First-principles data

When Sr₂As₂O₂TeSe₂ in #12 is calculated with DFT (PBEsol) (remark: doubtful: the cell and its end members may not have kept one structure), the Sr₂As₂O₂Te₃–Sr₂As₂O₂Se₃ mixing energy (C2/m endmembers as reference) is 15.66 meV/atom.